Task: estimate the r2SCAN meta-GGA result for AgGaCl3Br [P1].
Answer: calculated bandgap energy 3.62 eV

Task: estimate the PBEsol+DMFT result for Nb2S5 [C2/c].
Answer: max. long-lived d moment (PM state) 0.068 μB and max. instantaneous d moment 1.636 μB